{"formula": "Pb3Nb2SnO9", "sg": "Pm", "xc": "r2SCAN", "Nb-site bond distance averaged over the first neighbor shell [Å]": 2.018}